Computed values

According to PBEsol on HSE06 bands + spin-orbit coupling, NaGaAsH (P3m1, trigonal) has an isotropic average of the electron mobility at room temperature of 164.7 cm²/(V s), an electron mobility perpendicular to the c axis at room temperature of 198.1 cm²/(V s), a μ_e,∥c (300 K) of 97.73 cm²/(V s), a hole mobility at room temperature averaged over x, y and z of 94.01 cm²/(V s), a basal-plane hole mobility at room temperature of 139.6 cm²/(V s) and a hole mobility along the c axis at room temperature of 2.763 cm²/(V s).

At the PBEsol on HSE06 bands + spin-orbit coupling level, ScIn2N3 (P-3m1, trigonal) shows an isotropic average of the electron mobility at room temperature of 1255 cm²/(V s), an electron mobility perpendicular to the c axis at room temperature of 1223 cm²/(V s), a μ_e,∥c (300 K) of 1320 cm²/(V s), a mean electron mobility in the plane of strain at room temperature of 1223 cm²/(V s), an electron drift mobility at room temperature, perpendicular to the strain plane of 1320 cm²/(V s) and a hole mobility at room temperature averaged over x, y and z of 122.8 cm²/(V s).

At the PBEsol on HSE06 bands + spin-orbit coupling level, Mg2SeTe (P3m1, trigonal) (-0.5% (0001) biaxial strain) shows an isotropic average of the electron mobility at room temperature of 298.7 cm²/(V s), a mean electron mobility in the plane of strain at room temperature of 295.8 cm²/(V s), an electron drift mobility at room temperature, perpendicular to the strain plane of 304.4 cm²/(V s), a hole mobility at room temperature averaged over x, y and z of 35.93 cm²/(V s), an average μ_h in the strain plane at room temperature of 52.43 cm²/(V s) and a hole drift mobility perpendicular to the plane of strain (T = 300 K) of 2.915 cm²/(V s).

At the PBEsol on HSE06 bands + spin-orbit coupling level, GaAlSb2 (R3m, rhombohedral) (pressure: 2 GPa) shows an isotropic average of the electron mobility at room temperature of 7797 cm²/(V s), an electron mobility perpendicular to the c axis at room temperature of 9022 cm²/(V s) and a μ_e,∥c (300 K) of 5347 cm²/(V s). As measured, Al0.5Ga0.5Sb (alloy, F-43m) has an electron mobility of 119 cm²/(V s) (film, 4.1e+17 carriers per cm³, 300 K, Hall mobility, n-type, Te-doped, in the dark).

At the PBEsol on HSE06 bands + spin-orbit coupling level, ZnAlAsS (R3m) (-1.2% biaxial strain in the (0001) plane) shows an isotropic average of the electron mobility at room temperature of 610.8 cm²/(V s), a mean electron mobility in the plane of strain at room temperature of 566.2 cm²/(V s), an electron drift mobility at room temperature, perpendicular to the strain plane of 699.9 cm²/(V s), a hole mobility at room temperature averaged over x, y and z of 146.3 cm²/(V s), an average μ_h in the strain plane at room temperature of 203.0 cm²/(V s) and a hole drift mobility perpendicular to the plane of strain (T = 300 K) of 32.83 cm²/(V s).

At the PBEsol on HSE06 bands + spin-orbit coupling level, r-boron nitride (+1% (0001) biaxial strain) (remark: doubtful: the result may have an error that comes from the set-up or the analysis) shows an isotropic average of the electron mobility at room temperature of 286.4 cm²/(V s), a mean electron mobility in the plane of strain at room temperature of 343.4 cm²/(V s) and an electron drift mobility at room temperature, perpendicular to the strain plane of 172.6 cm²/(V s). When BN (zincblende, F-43m) is measured, the electron mobility is 200 cm²/(V s) (n-type, highest achieved, donor density 6e16 cm-3).

According to PBEsol on HSE06 bands + spin-orbit coupling, Zn3S2Se (I-4m2, tetragonal) (-0.5% (100) biaxial strain) has an isotropic average of the electron mobility at room temperature of 510.0 cm²/(V s), a mean electron mobility in the plane of strain at room temperature of 508.6 cm²/(V s), an electron drift mobility at room temperature, perpendicular to the strain plane of 512.8 cm²/(V s), a hole mobility at room temperature averaged over x, y and z of 64.13 cm²/(V s), an average μ_h in the strain plane at room temperature of 76.50 cm²/(V s) and a hole drift mobility perpendicular to the plane of strain (T = 300 K) of 39.38 cm²/(V s).

At the PBEsol on HSE06 bands + spin-orbit coupling level, Ge2SeTe (R3m, rhombohedral) shows an isotropic average of the electron mobility at room temperature of 254.8 cm²/(V s), an electron mobility perpendicular to the c axis at room temperature of 228.2 cm²/(V s), a μ_e,∥c (300 K) of 307.9 cm²/(V s), a mean electron mobility in the plane of strain at room temperature of 228.2 cm²/(V s), an electron drift mobility at room temperature, perpendicular to the strain plane of 307.9 cm²/(V s) and a hole mobility at room temperature averaged over x, y and z of 170.0 cm²/(V s).

At the PBEsol on HSE06 bands + spin-orbit coupling level, zinc-blende SiGe (+2% (110) biaxial strain) shows an isotropic average of the electron mobility at room temperature of 997.0 cm²/(V s), a mean electron mobility in the plane of strain at room temperature of 1089 cm²/(V s), an electron drift mobility at room temperature, perpendicular to the strain plane of 813.6 cm²/(V s), a hole mobility at room temperature averaged over x, y and z of 3249 cm²/(V s), an average μ_h in the strain plane at room temperature of 1373 cm²/(V s) and a hole drift mobility perpendicular to the plane of strain (T = 300 K) of 7000 cm²/(V s).

At the PBEsol on HSE06 bands + spin-orbit coupling level, KSnAs (P3m1, trigonal) shows an isotropic average of the electron mobility at room temperature of 1374 cm²/(V s), an electron mobility perpendicular to the c axis at room temperature of 1568 cm²/(V s), a μ_e,∥c (300 K) of 987.6 cm²/(V s), a hole mobility at room temperature averaged over x, y and z of 86.39 cm²/(V s), a basal-plane hole mobility at room temperature of 34.41 cm²/(V s) and a hole mobility along the c axis at room temperature of 190.3 cm²/(V s).

At the PBEsol on HSE06 bands + spin-orbit coupling level, GeSi2 (I-4m2, tetragonal) shows an isotropic average of the electron mobility at room temperature of 1202 cm²/(V s), a μ_e,∥c (300 K) of 723.7 cm²/(V s), a longitudinal electron mobility (parallel to stress, 300 K) of 723.7 cm²/(V s), a hole mobility at room temperature averaged over x, y and z of 1240 cm²/(V s), a basal-plane hole mobility at room temperature of 1243 cm²/(V s) and a hole mobility along the c axis at room temperature of 1233 cm²/(V s).

According to PBEsol on HSE06 bands + spin-orbit coupling, Sc2S2Se (Immm, orthorhombic) (uniaxial strain ε = -1% along [001]) has an isotropic average of the electron mobility at room temperature of 83.09 cm²/(V s), a longitudinal electron mobility (parallel to stress, 300 K) of 69.34 cm²/(V s), a μ_n (⊥ stress, avg., 300 K) of 89.97 cm²/(V s), a hole mobility at room temperature averaged over x, y and z of 96.44 cm²/(V s), a μ_p (∥ stress, 300 K) of 84.15 cm²/(V s) and an average hole mobility perpendicular to the stress at room temperature of 102.6 cm²/(V s).

According to PBEsol on HSE06 bands + spin-orbit coupling, YTeH (P-6m2, hexagonal) (uniaxial strain ε = -3.6% along [0001]) has an isotropic average of the electron mobility at room temperature of 685.4 cm²/(V s), a longitudinal electron mobility (parallel to stress, 300 K) of 312.2 cm²/(V s), a μ_n (⊥ stress, avg., 300 K) of 872.0 cm²/(V s), a hole mobility at room temperature averaged over x, y and z of 834.8 cm²/(V s), a μ_p (∥ stress, 300 K) of 266.4 cm²/(V s) and an average hole mobility perpendicular to the stress at room temperature of 1119 cm²/(V s).

At the PBEsol on HSE06 bands + spin-orbit coupling level, RbKCa2Sb2 (P4mm, tetragonal) shows an isotropic average of the electron mobility at room temperature of 81.28 cm²/(V s), an electron mobility perpendicular to the c axis at room temperature of 85.49 cm²/(V s) and a μ_e,∥c (300 K) of 72.88 cm²/(V s).

According to PBEsol on HSE06 bands + spin-orbit coupling, Ba2Ca2P2O (I4/mmm, tetragonal) has an isotropic average of the electron mobility at room temperature of 119.7 cm²/(V s), an electron mobility perpendicular to the c axis at room temperature of 157.6 cm²/(V s) and a μ_e,∥c (300 K) of 43.87 cm²/(V s).

According to PBEsol on HSE06 bands + spin-orbit coupling, GeSiC2 (P-6m2, hexagonal) has an isotropic average of the electron mobility at room temperature of 176.1 cm²/(V s), an electron mobility perpendicular to the c axis at room temperature of 238.4 cm²/(V s), a μ_e,∥c (300 K) of 51.34 cm²/(V s), a hole mobility at room temperature averaged over x, y and z of 65.72 cm²/(V s), a basal-plane hole mobility at room temperature of 91.67 cm²/(V s) and a hole mobility along the c axis at room temperature of 13.84 cm²/(V s).

According to PBEsol on HSE06 bands + spin-orbit coupling, wurtzite aluminium arsenide (P63mc, hexagonal) has an isotropic average of the electron mobility at room temperature of 228.0 cm²/(V s), an electron mobility perpendicular to the c axis at room temperature of 193.7 cm²/(V s), a μ_e,∥c (300 K) of 296.6 cm²/(V s), a hole mobility at room temperature averaged over x, y and z of 244.2 cm²/(V s), a basal-plane hole mobility at room temperature of 300.7 cm²/(V s) and a hole mobility along the c axis at room temperature of 131.1 cm²/(V s). In experiments on AlAs (F-43m), the electron mobility is 280 cm²/(V s) (300 K, Hall mobility, highest experimental value) and the electron mobility is 294 cm²/(V s) (300 K, Hall mobility, relatively pure samples). In experiments on AlAs (zincblende, F-43m), the hole mobility is 200 cm²/(V s) (300 K, intrinsic) and the hole mobility is 105 cm²/(V s).

At the PBEsol on HSE06 bands + spin-orbit coupling level, GaAl2AsP2 (Cm) shows an isotropic average of the electron mobility at room temperature of 403.5 cm²/(V s) and a hole mobility at room temperature averaged over x, y and z of 217.6 cm²/(V s).

According to PBEsol on HSE06 bands + spin-orbit coupling, SrMgSbH (P3m1, trigonal) has an isotropic average of the electron mobility at room temperature of 124.5 cm²/(V s), an electron mobility perpendicular to the c axis at room temperature of 146.9 cm²/(V s), a μ_e,∥c (300 K) of 79.75 cm²/(V s), a hole mobility at room temperature averaged over x, y and z of 71.49 cm²/(V s), a basal-plane hole mobility at room temperature of 85.79 cm²/(V s) and a hole mobility along the c axis at room temperature of 42.90 cm²/(V s).

At the PBEsol on HSE06 bands + spin-orbit coupling level, pseudocubic Si3P4 (P-43m) (-0.75% biaxial strain in the (110) plane) (remark: doubtful) shows an isotropic average of the electron mobility at room temperature of 319.9 cm²/(V s) and a mean electron mobility in the plane of strain at room temperature of 253.3 cm²/(V s).

At the PBEsol on HSE06 bands + spin-orbit coupling level, AuInS2 (R-3m, rhombohedral) shows an isotropic average of the electron mobility at room temperature of 291.3 cm²/(V s), an electron mobility perpendicular to the c axis at room temperature of 213.5 cm²/(V s), a μ_e,∥c (300 K) of 446.8 cm²/(V s), a longitudinal electron mobility (parallel to stress, 300 K) of 446.8 cm²/(V s), a μ_n (⊥ stress, avg., 300 K) of 213.5 cm²/(V s) and a hole mobility at room temperature averaged over x, y and z of 30.07 cm²/(V s).

According to PBEsol on HSE06 bands + spin-orbit coupling, NbPtGa (F-43m, cubic) has an isotropic average of the electron mobility at room temperature of 1402 cm²/(V s) and a hole mobility at room temperature averaged over x, y and z of 967.6 cm²/(V s).

According to PBEsol on HSE06 bands + spin-orbit coupling, GaBNP (Pmc21, orthorhombic) (uniaxial strain ε = -1.2% along [100]) has an isotropic average of the electron mobility at room temperature of 374.8 cm²/(V s), a longitudinal electron mobility (parallel to stress, 300 K) of 262.7 cm²/(V s), a μ_n (⊥ stress, avg., 300 K) of 430.8 cm²/(V s), a hole mobility at room temperature averaged over x, y and z of 190.8 cm²/(V s), a μ_p (∥ stress, 300 K) of 442.4 cm²/(V s) and an average hole mobility perpendicular to the stress at room temperature of 65.00 cm²/(V s).

At the PBEsol on HSE06 bands + spin-orbit coupling level, delafossite silver aluminium oxide (R-3m, rhombohedral) shows an isotropic average of the electron mobility at room temperature of 102.6 cm²/(V s), an electron mobility perpendicular to the c axis at room temperature of 60.97 cm²/(V s) and a μ_e,∥c (300 K) of 185.9 cm²/(V s).